Calculated properties

At the PBEsol level, ZnCaBa4(101) surface in P4/mmm, tetragonal (8.0 Å thin film) shows a work function φ of 2.41 eV.
According to HSE06, a (0001)-oriented film of Au2PdMg4 (ca. 15 Å thick, in the ordered crystal's own setting, outermost Mg sites occupied by Al) has a work function φ of 4.39 eV.
At the r2SCAN+SOC level, Al2Zn2Au5(001) surface in C2/m, monoclinic (20.7 Å thin film) shows a work function φ of 4.52 eV.
According to r2SCAN, a (101)-oriented film of La2CaO2 (~12 Å thick, indexed on the ordered crystal's axes) has a work function φ of 2.13 eV.